Computed values

| Crystal | Space group | System | Method | Remark | Result | experiment |
|---|---|---|---|---|---|---|
| tetragonal ordered InAs$_{0.25}$P$_{0.75}$ | I$\bar{4}$2m, no. 121 | - | a fit to the RPA's screening (on r2SCAN's bands) | - | inverse screening length 1.18 Å⁻¹ | - |
| rhombohedral RbTi$_3$N$_4$ | R$\bar{3}$m, no. 166 | - | r2SCAN | - | mean atomic volume 12 Å^3/atom | - |
| aluminium arsenide | - | face: (0 0 1) | r2SCAN+rVV10 | - | (001) surface energy (lowest-energy termination) 1.33 J/m² | - |
| La3GaN | Imma | - | r2SCAN | - | bulk modulus 69 GPa | - |
| monoclinic Na$_3$Er$_2$IrS$_6$ | C2/m, no. 12 | - | HSE06 | 4f levels left out | calculated smallest direct band-gap energy E$_g$,dir 2.98 eV; calculated SOC-corrected band gap 2.89 eV | - |
| TiNiPt3Zn3 | Pm | - | r2SCAN | - | bulk modulus 186 GPa | - |
| monoclinic Na$_3$GeTeSe$_2$ | P2$_1$/c, no. 14 | - | HSE06 | - | calculated smallest direct band-gap energy E$_g$,dir 2.61 eV; calculated SOC-corrected band gap 2.46 eV | - |
| CrZr6Cl12 | R-3 | - | r2SCAN+rVV10 | - | mean atomic volume 24 Å^3/atom | - |
| tetragonal CsSr$_3$Nb$_4$O$_{13}$ | P4/mmm, no. 123 | - | r2SCAN | - | shear modulus 56 GPa; Young modulus 142 GPa | - |
| burnt lime | - | start: r²SCAN | GW (G₀W₀@r2SCAN) | - | calculated electronic band gap 6.5 eV | band gap 6.9 eV (rocksalt) |
| monoclinic Sc$_5$Te$_4$Se$_4$ | P2/m, no. 10 | - | r2SCAN+rVV10 | - | shear modulus 12 GPa; Young modulus 31 GPa | - |
| trigonal BiGeSbO$_6$ | P312, no. 149 | - | r2SCAN | - | mean atomic volume 13 Å^3/atom | - |
| hexagonal Sc$_2$WC$_2$Br | P$\bar{6}$m2, no. 187 | - | r2SCAN | - | volumetric mass density 7.47 g/cm^3; signed distance to the hull of all other phases (positive above) 188 meV atom⁻¹; crystal binding energy relative to isolated atoms 6.17 eV per atom; DOS(E$_F$) 0.54 per eV per atom | - |
| AlSbO4 | I41md | (211) surface | r2SCAN+rVV10 | may be polar | surface energy per unit area 2.1 J/m² | - |
| orthorhombic LaLuS$_3$ | Pnma, no. 62 | - | r2SCAN+rVV10 | - | volumetric mass density 5.67 g/cm^3; signed distance to the hull of all other phases (positive above) 9 meV atom⁻¹; crystal binding energy relative to isolated atoms 6.07 eV per atom | - |
| cubic La$_3$N$_4$H$_3$ | Fm$\bar{3}$m, no. 225 | - | r2SCAN | - | enthalpy of formation -1.0 eV per atom | - |
| GeV2O6 | P-1 | - | r2SCAN+U | - | shear modulus 70 GPa; Young modulus 182 GPa | - |
| tetragonal Zr$_2$O$_2$SeS | P4/nmm, no. 129 | - | HSE06 | - | calculated electronic band gap 1.4 eV | - |
| RuSc6NaI12 | P1, #1 | - | r2SCAN+rVV10 | - | total magnetic moment per atom 0.1 Bohr magnetons per atom | - |
| Ag7V8O24 | C2 | - | r2SCAN | - | volumetric mass density 4.50 g/cm^3; crystal binding energy relative to isolated atoms 5.08 eV per atom; DOS(E$_F$) 0.338 per eV per atom | - |
| hexagonal Au$_3$Sn | P6$_3$/mmc, no. 194 | (10$\bar{1}$3) face | r2SCAN+rVV10 | - | E$_{vac}$ − E$_F$ 4.7 eV | - |
| ZnAl2Te4 | I-4 | (100) surface | r2SCAN+rVV10 | - | IE (semilocal DFT) 6.11 eV; semi-local DFT electron affinity (EA) 4.06 eV | - |
| monoclinic Mg$_{11}$PtW$_{12}$O$_{48}$ | C2, no. 5 | - | r2SCANh | - | calculated electronic band gap 1.7 eV | - |
| monoclinic Hf$_2$TaO$_5$N | P2$_1$/c, no. 14 | - | r2SCAN | - | bulk modulus 246 GPa | - |
| FeSi-type RhSn | - | (100) face | r2SCAN | - | E$_{vac}$ − E$_F$ 4.4 eV | - |
| monoclinic ZrRe$_{15}$O$_{32}$ | C2, no. 5 | - | r2SCAN | the magnetic order is undecided | site magnetic moment (max.) 0.33 Bohr magnetons; saturation magnetization 0.00 T | - |
| monoclinic TlAlO$_2$(OH)$_2$ | Pc, no. 7 | - | r2SCAN+rVV10 | - | volumetric mass density 6.25 g/cm^3; signed distance to the hull of all other phases (positive above) 91 meV atom⁻¹; crystal binding energy relative to isolated atoms 4.42 eV per atom | - |
| TiNb10VB24 | P-6m2 | - | r2SCAN | - | mean atomic volume 9 Å^3/atom | - |
| Hf2GeN | P63/mmc | (10-10) surface | r2SCAN | - | E$_{vac}$ − E$_F$ 3.3 eV | - |
| MgNbWO6 | P21212 | - | r2SCAN+U | - | shear modulus 79 GPa; Young modulus 203 GPa | - |
| orthorhombic VRh$_4$Cd$_4$Zn | Cmmm, no. 65 | (010) face | the study of adsorption in HSE06 (starting from r2SCAN's structures) | - | DFT-HSE06 adsorption energy of atomic hydrogen 0.51 eV; CO adsorption energy (HSE06) -0.09 eV; HSE06 adsorption energy difference E$_{ads}$(H) − E$_{ads}$(CO) 0.60 eV | - |
| ScHf4N5 | I4/m | - | r2SCAN | - | bulk modulus 270 GPa | - |